DFT results

- molybdic oxide (MoO3) in P6_3/m, No. 176: r2SCANh computed VBM–CBM gap 4.11 eV [lab value: MoO3 (α): band gap = 3.0 eV (approximate, reported values vary from 2.7 to 3.2 eV)]
- hafnium germanate (HfGeO4) in P1, No. 1: HSE06 computed VBM–CBM gap 5.07 eV
- InGeSe3 in P-31m: r2SCAN+rVV10 computed VBM–CBM gap 1.01 eV
- Mg3ZnO4 in I4/mmm: HSE06 computed VBM–CBM gap 4.47 eV
- KSrSiTe3 in C2/m, No. 12: HSE06 computed VBM–CBM gap 2.79 eV
- CdZnPBr in Pna2_1, No. 33: r2SCAN+rVV10 computed VBM–CBM gap 1.88 eV
- BaLa23V7BO48 in Pm, No. 6: HSE06 computed VBM–CBM gap 2.34 eV
- antimony(III) selenide (Sb2Se3) in P2_1/c, No. 14: HSE06+D3 computed VBM–CBM gap 1.10 eV [lab value: Sb2Se3 (orthorhombic, Pnma): band gap = 1.2 eV (0 K, approximate)]